Computed values

We ran r2SCAN meta-GGA on an O atom (neighbours Zn at 1.98 Å (which has 4 O), In at 2.05 Å (4 O), In at 2.11 Å (5 O); 2.74 Å from the defect) at an O vacancy (charge +1; the missing O was bonded to 1 In and 2 Ga; nearest metals Ga at 1.7 Å, In at 1.8 Å, Ga at 2.5 Å, Zn at 3.4 Å and In at 3.4 Å) in low-density a-InGaZnO4 (ρ = 5.53 g/cm³) (remark: not checked against measurements; a learned potential made the glass; this form is never the stable one in HSE06) and found that its ¹⁷O isotropic hyperfine coupling constant is -42.7 MHz, its smallest-magnitude ¹⁷O A-tensor principal component is -25.4 MHz, its principal value of A(¹⁷O) with the second-largest magnitude is -25.7 MHz and its largest-magnitude principal component of the oxygen-17 hyperfine interaction is -77.0 MHz.